{"compound": "lead cobalt sulfide (PbCoS2)", "space_group": "P4/nmm", "system": "(100)-layered antiferromagnetic order", "method": "r2SCAN", "mean density of states in a window of roughly ±0.4 eV centred on EF [states/eV per atom]": 0.430}
{"compound": "tin platinum sulfide (SnPtS4)", "space_group": "I4_1md", "method": "PBEsol", "mean density of states in a window of roughly ±0.4 eV centred on EF [states/eV per atom]": 0.622}